First-principles data

Task: estimate the HSE06+D3 result for C6N4 in P21/c.
Answer: computed electronic band gap 3.3 eV

Task: estimate the WC result for Sr2RhCdN in P4/mmm (+2% axial strain in the [001] direction).
Answer: computed electronic band gap 0.0 eV

Q: What does HSEsol give for Ru5Pt2Si2Ge2 in P3m1?
A: The computed electronic band gap is 0.0 eV.

Task: estimate the HLE17 result for NaIn4I5 in R-3m.
Answer: computed electronic band gap 2.6 eV

Task: estimate the RS-DDH result for LaSiTe3 in P-31m.
Answer: computed electronic band gap 1.6 eV

Q: What does HSE06 give for Hf3TiRh4Si4 in P-1?
A: The computed electronic band gap is 0.0 eV.

Q: What does HSE06 give for Fe4TiSi3 in P4/mmm (-2% biaxial strain in the (001) plane)?
A: The computed electronic band gap is 1.0 eV.

Task: estimate the HSE06+D3 result for Hf2ZrSn2Se10 in P-3m1 (-1% isotropic strain within the (0001) plane).
Answer: computed electronic band gap 1.0 eV